When the reaction O-H* + MoO2Cl2 → O-MoO2Cl* + HCl at a full inhibitor layer of (dimethylamino)trimethylsilane (bound by SiMe3(NMe2) + H* → SiC3H9* + C2H7N; 2.7 per nm²), less one molecule per cell, on amorphous MoO₃ slab with a surface OH density of 4.1 per nm², modeling the native oxide on molybdenum (1.46 nm² cell) is calculated with ωB97M-V//r2SCAN+rVV10 (remark: not checked against measurements; a structure isn't fully relaxed; one patch of a glass that a learned potential made), the overall reaction energy, separated reactants to separated products is 0.23 eV.

We ran LAK on r2SCAN geometries on a Zn atom (with a share of the trapped electrons; neighbours O at 1.96, 2.05 and 2.18 Å; nearest metal Zn at 2.57 Å; 1.5 Å from the defect) at an O vacancy (charge 0; the missing O was bonded to 1 In and 3 Zn; nearest metals Zn at 1.5 Å, Zn at 1.7 Å, In at 1.9 Å, Zn at 2.5 Å and Zn at 3.6 Å) in amorphous In-Ga-Zn-O (In:Ga:Zn = 1:1:4) (remark: such values missed their lab check; a learned potential made the glass) and found that its ⁶⁷Zn quadrupolar coupling constant C_Q is 29.2 MHz and its η_Q is 0.59.

When a Si dangling bond (backed by three Si, a model of the Pb1 centre) near the interface of model 2 of the SiO₂/Si(001) interface (1.1 Å into the Si from interface 2, total charge 0, reaction: Si-H → H in one of that atom's back bonds) is calculated with DFT (r2SCAN) (remark: one path at one site in one model; the bonds that change differ from those named; an end point may not be fully relaxed; more than one step, with one saddle converged; the same calculation in HSE06 missed its lab check), the energy barrier from the initial state to the transition state is 1.85 eV.

We ran r2SCAN+rVV10 on a 3-atom Mo cluster on Si(111), with one CH3 on each top Si atom (lowest form found, unreacted with the surface) (remark: this method missed its lab check; rests on an intact structure that is metastable against reacting with the surface) and found that its formation energy per atom relative to the bulk metal is 4.36 eV and its cohesive energy per atom of the adsorbed cluster, including its bonding to the surface, vs. free atoms (positive = bound) is 1.63 eV.

We ran r2SCAN+rVV10//rev-vdW-DF2 on AlHCl(a) → AlH(a) + Cl(a) on the Rh(111) facet (remark: this method puts whole depositions too far uphill; a bond is so stretched that an adsorbate may be little more than its pieces; the slab's lower magnetic state isn't used) and found that its ΔE_rxn (species adsorbed separately) is 0.65 eV.

We ran r2SCAN on r2SCAN+rVV10 geometries on a surface Al atom (bonded to 9 Al, and to C of the adsorbate; 0.1 Å above the adsorbate-free surface's top heavy atom) beside intact adsorbed CO on uncovered (111) face of aluminum (coverage 0.91 per nm²) and found that its Bader charge on Al in the ground state is 0.60 e and its Q_Bader of Al (final state, incl. core-hole charge) is -0.71 e.

When a B atom (in BH2; bonded to 2 H, and to O of the surface) of reacted B2H6 (split into B2H5 (on Mo and O) and H (on Mo)) on Mo(110), with half a layer of O in threefold hollows (2×1) (coverage 0.89 per nm²) is calculated with PBEsol ΔSCF on r2SCAN+rVV10 geometries (remark: not checked against measurements; other products may be lower), the vacuum-referenced B 1s binding-energy shift (work function of the adsorbate-free surface added) vs. gas-phase B₂H₆ (B bonded to 4 H and B) is -1.95 eV.

We ran detailed balance with unit sticking on RPBE//rev-vdW-DF2 on cyclopentadiene adsorbed on Ni/Si-terminated NiSi(111) (remark: the same calculation in rev-vdW-DF2 missed its lab check on binding energies) and found that its lg(k_des/s⁻¹) at T = 200 °C is 11.3, its lg(k_des/s⁻¹) at T = 300 °C is 12.7 and its lg(k_des/s⁻¹) at T = 400 °C is 13.6.

We ran HISS + one-dimensional multiphonon theory with HSE06 coupling on Vac_Ga-Sc_Ga in wurtzite GaN (net spin 1 μB at charge -2 and 0 μB at charge -3) (remark: from an extrapolated curve; other routes probably dominate; such values missed their lab check badly, and real capture can be far faster) and found that its hole capture cross-section σ_p at 300 K via direct multiphonon emission, defect charge q = -3 before capture is 2e-23 cm².

We ran r2SCAN-D4//ωB97X-D3(BJ) on the gas-phase dissociative ionization e⁻ + Ni(CO)(PF3) → Ni(PF3) + CO⁺ + 2 e⁻ (remark: not checked against measurements) and found that its 0 K thermochemical threshold energy is 16.13 eV.

We ran ωB97M-V/SMD//B3LYP-D4 with 12 explicit outer waters on the aqueous half-reaction [Ce(C2H5NO2)(OH)(H2O)5]³⁺ + H2O + e⁻ ⇌ [Ce(C2H4NO2)(H2O)7]²⁺ (ligand, in any protonation state: glycinate) (remark: the method's mean absolute error on like measurements is 0.19 V) and found that its standard reduction potential vs. SHE is 1.72 V.

We ran a collision-limit estimate on ωB97M(2)//PBE0-D3(BJ) on the gas-phase reaction TeHCl → TeCl + H (remark: not checked against measurements; spin-orbit coupling is treated only roughly) and found that its common logarithm of an upper bound on the high-pressure-limit rate constant in s⁻¹ at 200 °C is -12.6, its common logarithm of an upper bound on the high-pressure-limit rate constant in s⁻¹ at 300 °C is -7.7 and its common logarithm of an upper bound on the high-pressure-limit rate constant in s⁻¹ at 400 °C is -4.2.

We ran B2GP-PLYP-D3(BJ)//ωB97X-D3(BJ) on the gas-phase dissociative ionization e⁻ + TiClBr3 → TiBr3⁺ + Cl + 2 e⁻ (remark: not checked against measurements) and found that its 0 K thermochemical threshold energy is 12.43 eV.

When the (212) twin boundary in monoclinic HfO₂ is calculated with hybrid DFT (HSE06) (remark: not checked against measurements), the grain boundary energy is 1.514 J/m^2.

We ran DFT (LDA) on monoclinic (P21/c) Hf₀.₅Zr₀.₅O₂ with Al on 6.25% and Si on 3.12% of cation sites and compensating vacancies on 1.56% of O sites (stress-free, one quasi-random Zr15Hf14Al2SiO63 cell) and found that its one third of the trace of the static dielectric tensor at fixed strain is 18.0, its lowest principal static dielectric constant at constant strain is 15.3, its intermediate principal clamped static permittivity ε^S is 18.2 and its largest eigenvalue of the static dielectric tensor at fixed strain is 20.4.

When the reaction RuO4 → RuO3* + O* at a full inhibitor layer of methanesulfonic acid (bound by MeSO3H → CH3SO3* + ½ H2; 5.7 per nm²) on bare Ru(0001) (1.57 nm² cell, gas at 10 Pa) is calculated with transition-state theory on r2SCAN+rVV10 (remark: not checked against measurements; each molecule is taken to wait as the bound ion; from a constrained structure, not a true saddle; includes a rearrangement of the surface; the adsorbed precursor is ionized, so this holds only at about one per cell; the inhibitors move aside, over an unknown barrier; the top may be a constrained point on the way into the layer; with estimated vibrations), the base-10 logarithm of the per-site net rate in s⁻¹ at 150 °C, assuming no competing reactions is -12.7, the base-10 logarithm of the per-site net rate in s⁻¹ at 250 °C, assuming no competing reactions is -8.0 and the base-10 logarithm of the per-site net rate in s⁻¹ at 350 °C, assuming no competing reactions is -4.8.

When the Σ3 (110)/(114)[1-10] asymmetric tilt grain boundary in rock-salt TiN is calculated with PBEsol + Landauer transport (remark: the same calculation in r2SCAN missed its lab check on pure metals' clean boundaries), the RA is 1.41 fΩ m², the ⟨R⟩ for electrons impinging from the (110) grain is 64.2 %, the ⟨R⟩ for electrons impinging from the (114) grain is 62.4 % and the area-normalized Landauer conductance is 0.4495 ×10¹⁵ S/m².

We ran HSE06 on r2SCAN geometries on a Ga atom (bonded to 5 O at 1.92 to 2.17 Å) in non-crystalline Ga-Zn oxide of metal composition Ga:Zn = 1:2 (defect-free, quenched sample 2) (remark: such values missed their lab check; a learned potential made the glass) and found that its ⁷¹Ga quadrupolar coupling constant C_Q is -10.4 MHz.

When the etch step (*Ge)(*GeH)(*Si)SiH + HF(g) + HF(g) → (*Ge)(*GeH)(*Si)SiF + HF(g) + H2(g) (HF replacing H, with a second HF as the proton's relay) on Si0.5Ge0.5(100)-(2×1), with one H on each dimer atom (at a site where one Si atom starts bonded to H at 1.49, Si at 2.36, Ge at 2.40, Ge at 2.45 Å, 1.22 nm² cell) is calculated with transition-state theory on r2SCAN+rVV10 (remark: this method missed its lab check on barriers; one random arrangement of the alloy), the log10(k/s⁻¹) from the adsorbed state at 25 °C is -5.5, the log10(k/s⁻¹) from the adsorbed state at 250 °C is 1.7 and the log10(k/s⁻¹) from the adsorbed state at 600 °C is 5.5.

When a vacancy of O next to a vacancy of Si in α-quartz SiO2 (P3221) (net spin 1 μB at charge +1 and 0 μB at charge 0) is calculated with HISS (remark: one charge is never the lowest (negative U); this method missed its lab check), the trap level E_t − E_v (+1/0) is 1.77 eV and the trap depth E_c − E_t (+1/0) is 7.20 eV.

When ZrGe₂ (Cmcm) (r2SCAN structure, axes c < a < b) is calculated with HSE06 + Boltzmann transport with a constant mean free path (remark: not checked against measurements), the transverse ordinary magnetoresistance Δρ/ρ_0 (three-axis mean, B × mean free path = 100 T·nm) is 3.0 %, the transverse ordinary magnetoresistance Δρ/ρ_0 (three-axis mean, B × mean free path = 1000 T·nm) is 74 %, the relative resistivity change from orbital motion in a longitudinal magnetic field, averaged over three axes at Bℓ = 100 T nm is 1.7 % and the relative resistivity change from orbital motion in a longitudinal magnetic field, averaged over three axes at Bℓ = 1000 T nm is 38 %.

We ran r2SCAN-D4//ωB97X-D3(BJ) on the gas-phase dissociative ionization e⁻ + Mo(O)Et → MoO + C2H5⁺ + 2 e⁻ (remark: not checked against measurements) and found that its 0 K thermochemical threshold energy is 10.85 eV.

We ran HSE06 (partly with r2SCAN force constants) + T-matrix and Boltzmann transport on W on Zn's site in ZnInGaO4 (R3m) (ordered model, charge +4, no free-carrier scattering, 1e20 defects/cm³) (remark: the same calculation in r2SCAN missed its lab check on dopants that give free carriers; the real, disordered material conducts heat much less well) and found that its mean phonon-defect scattering rate at 0.5 THz (mass perturbation only) is 0.017 ns⁻¹, its mean phonon-defect scattering rate at 1 THz (mass perturbation only) is 0.34 ns⁻¹, its mean phonon-defect scattering rate at 1.5 THz (mass perturbation only) is 2.9 ns⁻¹, its mean phonon-defect scattering rate at 2 THz (mass perturbation only) is 29 ns⁻¹, its mean phonon-defect scattering rate at 3 THz (mass perturbation only) is 40 ns⁻¹ and its mean phonon-defect scattering rate at 4 THz (mass perturbation only) is 47 ns⁻¹.

When Al(CH₃)Cl₂ adsorbed on the Al/Sc-terminated Al₃Sc(111) surface is calculated with rev-vdW-DF2, the change in zero-point vibrational energy (ZPVE) upon adsorption is 0 eV, the total net Bader charge summed over the adsorbate atoms is -0.86 e, the ΔΦ upon adsorption (1 adsorbate per 1.16 nm²) is 0.15 eV and the harmonic ν_max of the adsorbate is 3016 cm^-1.

We ran TASK on r2SCAN geometries on SiGe (F-43m) with C on 0.926% of the Si sites (2.2×10²⁰ cm⁻³) (ordered alloy, periodic array of neutral dopants, at the undoped r2SCAN lattice, no spin-orbit coupling) (remark: not checked against measurements) and found that its electron–dopant coupling strength (RMS matrix element × cell volume, Δk = 0.38 Å⁻¹, 0.00 eV from the CB edge) is 3 eV Å³.

We ran RPBE//rev-vdW-DF2 on the surface reaction SiF₂I* → SiF₂* + I* on the Ni-terminated δ-Ni₂Si(100) surface (axes b < a < c) (remark: a bond is so stretched that an adsorbate may be little more than its pieces) and found that its energy barrier for the surface reaction from the adsorbed initial state is 0.21 eV.

We ran r2SCAN+rVV10 on P21/c HfO₂ with 6.25% of the cations replaced by Y, charge-balanced by O vacancies at 1.56% site concentration (clamped to the polar phase's (001) plane at -1% biaxial strain, in its own lowest orientation, one quasi-random Hf30Y2O63 cell) and found that its ECN of Y is 6.3, its mean bond distance of Y to its bonded neighbours is 2.225 Å, its ECN of Hf is 6.6, its mean bond distance of Hf to its bonded neighbours is 2.115 Å, its ECN of O is 3.4 and its mean bond distance of O to its bonded neighbours is 2.120 Å.

We ran RPBE on rev-vdW-DF2 geometries on one Bi atom on free-standing monolayer 1H-TaS2 with one S vacancy in the upper face (remark: not checked against measurements) and found that its through-layer migration barrier for an atom landing on the upper face, relative to its landing site is 4.96 eV and its energy barrier for penetration through the sheet from below, measured from the landing site is 3.81 eV.

We ran DFT (r2SCAN) on O at an interstitial site in amorphous In-Zn oxide (In:Zn = 1:3 at. ratio) (at a site where it rests at charge 0 as a peroxide ion, with O bonded to Zn at 1.99 Å, In at 2.20 Å, In at 2.52 Å, and O bonded to Zn at 1.95 Å, In at 2.14 Å) (remark: a learned potential made the glass; not checked against measurements, and a related check on crystals missed; the RPA puts such levels lower in energy; one site in one model) and found that its trap depth E_c − E_t (0/-2) is 0.29 eV.

We ran TASK on a Si dangling bond (backed by two Si and one Ge) with N in place of the Si near the interface of HfO2/SiO2 on Si0.75Ge0.25(001) strained to Si (0.5 Å into the Si0.75Ge0.25 from interface 1, the upper (001) face of Si0.75Ge0.25 against SiO2) (remark: one site in one model; the same calculation in HSE06 missed its lab check) and found that its (0/-1) charge transition level above the VBM of Si₀.₇₅Ge₀.₂₅ is 0.79 eV.

We ran DFT (r2SCAN) on tetragonal P42/nmc ZrO₂ with B substituting 6.25% of the cation sites and charge-compensating vacancies on 1.56% of the O sites (stress-free, one quasi-random Zr30B2O63 cell) (remark: the same calculation in r2SCAN+rVV10 missed its lab check; the tetragonal cell is distorted, and is tetragonal only on average) and found that its one third of the trace of the static dielectric tensor at fixed strain is 30.3, its lowest principal static dielectric constant at constant strain is 26.5, its intermediate principal clamped static permittivity ε^S is 30.2 and its largest eigenvalue of the static dielectric tensor at fixed strain is 34.2.

We ran r2SCAN+rVV10 on an m-Hf₀.₅Zr₀.₅O₂ (001) slab in vacuum (P21/c, 6 cation layers) (Hf and Zr in alternate planes, 2×1 cell, bare) (remark: not checked against measurements; the k-mesh can miss a band edge) and found that its electron affinity (E_vac − bulk E_C), higher-E_vac face is 3.95 eV and its electron affinity from the bulk CBM at the surface with the lower vacuum level is 3.47 eV.